DFT results

When a single Co adatom on Cu(100) with a quarter monolayer of Cl is calculated with r2SCAN+rVV10 (remark: this method missed its lab check on metal adatoms; the added element's arrangement is assumed), the atomic adsorption energy with respect to the isolated atom (negative means binding) is -3.695 eV.